First-principles data

Compound  Space group  System  Theory  Remark  Result
monoclinic hafnium(IV) oxide  P2_1/c, No. 14  N_{i}–H_{i} complex, global-minimum configuration found for each charge state  DD-r²SCAN  not checked against measurements  lowest principal value of the force dipole tensor at defect charge q = +2, Fermi level at the top of the valence band (positive when it dilates the crystal) 3.7 eV; elastic dipole P_mid (intermediate eigenvalue, positive for outward expansion of the crystal), charge +2, EF = VBM 6.2 eV; maximum eigenvalue of the elastic dipole tensor Pij for q = +2 and EF = E_VBM (positive = expansive) 12.5 eV
4H-carborundum  -  point defect H_{i}, global-minimum configuration found for each charge state  r2SCAN meta-GGA  not checked against measurements  lowest principal value of the force dipole tensor at defect charge q = -1, Fermi level at the top of the valence band (positive when it dilates the crystal) 2.1 eV; elastic dipole P_mid (intermediate eigenvalue, positive for outward expansion of the crystal), charge -1, EF = VBM 2.1 eV; maximum eigenvalue of the elastic dipole tensor Pij for q = -1 and EF = E_VBM (positive = expansive) 6.9 eV